NbWSe2Te2 (space group P3m1, no. 156), neutral W_Te defect (next to 3 W), 24-atom simulation cell, with respect to the elemental phases by optB88-vdW (remark: doubtful: it includes the strain energy of another functional's geometry) => defect formation energy 3.94 eV
InScAl2O6 (space group Cm, no. 8) by LDA => average electron effective mass 0.38 mₑ
ordered AlP0.25As0.75 (space group Pmm2, no. 25), neutral V_Al defect (next to 4 As), 32-atom supercell at -2.4% equibiaxial strain parallel to (001), pure elements as reservoirs by LDA (remark: doubtful: it includes the strain energy of another functional's geometry) => defect formation energy 4.01 eV
ZnPb (space group Pm-3m, no. 221) by GGA-PBE => density of electronic states g(E) within roughly 0.2 eV on either side of the Fermi level 0.480 states/eV per atom, Fermi velocity averaged over the Fermi surface 11.99 10⁵ m/s
Cd3S2Se (space group C2/m, no. 12) by r²SCAN => enthalpy of formation -0.68 eV per atom
KLi4NbO5 (space group P-1, no. 2) by MACE-MPA-0 (machine-learned potential) => atomic volume 11.5 Å^3/atom
Sn2S3Se (space group Cm) by r2SCAN+D3(BJ) => mean interlayer d-spacing 6.029 angstrom
(110) HgLi3 surface (space group Fm-3m, no. 225), 4.6 Å thin film by GGA-PBE => γ_surf 0.56 J m-2
Pb6SSe5 (space group C2/m, no. 12) by HSE06@PBE => computed electronic band gap 0.80 eV
3R-NbS2, sheet, N = 2 layers by GGA-PBEsol => density of electronic states g(E) within roughly 0.2 eV on either side of the Fermi level 0.901 states/eV per atom
AgAlTe2 (space group Pm, no. 6), Cd_Ag defect (site 3 of 4), 25% Cd-doped by r2SCAN+D3(BJ) => density of electronic states g(E) within roughly 0.4 eV on either side of the Fermi level 0.431 states/eV per atom
GaB2AsSb2 (space group Cm, no. 8), neutral B_Ga defect, 30-atom simulation cell, with respect to the elemental phases by GGA-PBEsol => defect formation energy 1.14 eV
PaSb2, (100) film, about 9 Å thick, with P for the outermost Sb by HSEsol => computed lowest direct band-gap energy E_dir 0.482 eV
IrAsI (space group P3m1, no. 156) by PBE+D3(BJ) => atomic volume 22.3 Å^3/atom
(10-10) ordered Ge0.75Si0.25 surface (space group P63mc, no. 186), H-terminated 6.8 Å slab by LDA => E_vac − E_CBM 3.68 eV
alpha-LiBi, Zn_Li defect, 6.25% Zn-doped by r²SCAN (remark: doubtful: differences from other cells or methods may come from unequal k-meshes, smearings or other settings) => density of electronic states g(E) within roughly 0.4 eV on either side of the Fermi level 0.328 states/eV per atom
β-Si3N4 (space group P63/m), C substituting for N (site 1 of 2), 1 in 24 by GGA-PBE => computed maximum bandgap in the neighbourhood of the Fermi energy 2.811 eV, computed electronic gap between occupied and empty levels 0.870 eV [observed: undoped Si3N4 (amorphous): band gap = 5.0 eV (stoichiometric)]
GaAlO3, Hg substituting for Ga in a sheet, 1 in 7 by r2SCAN+rVV10 (remark: doubtful) => E_vac − E_CBM 8.56 eV
zinc-blende GaSb (space group F-43m), Ge substituting for Sb, 1 in 16 by GGA-PBEsol => a-axis length 6.082 angstrom, average of the 4 shortest interatomic distances from the doping site 2.452 angstrom, change in average atomic volume -1.592 %
YOCl (space group P4/nmm), (101) surface, 9.9 Å film by SCAN => ionisation energy 6.62 eV
NdAu2Si2 (space group I4/mmm, no. 139) by GGA-PBEsol (remark: not the ground state) => net magnetic moment μ 0.68 μ_B/atom
CdMnS2 (space group R3m), (11-20) surface, 8.2 Å film by GGA-PBE (remark: not the ground state) => average nearest-neighbor distance 2.401 angstrom, slab thickness between the outermost nuclei 6.639 angstrom, shortest interatomic distance d_min 2.332 angstrom
(100) HInO2 surface (space group Pmn21, no. 31), 4.9 Å thin film by HSE06@PBE => ionisation energy 7.45 eV
2H-SiC (space group P63mc, no. 186), neutral Si_C defect, 48-atom host supercell, Si-rich regime by revTPSS (remark: doubtful: it includes the strain energy of another functional's geometry) => defect formation energy 3.46 eV